Computed values

formula; space group; system; functional; density of states within about 0.4 eV of the Fermi level [states/eV per atom]
Zr3InB; Pm-3m; C substituting for B, 12.5% C; HSE06 hybrid DFT; 0.424
barium lanthanum copper oxide Ba2LaCu3O7; P4mm; Cl_O (site 3 of 4), 1 out of 28; optB88-vdW; 0.370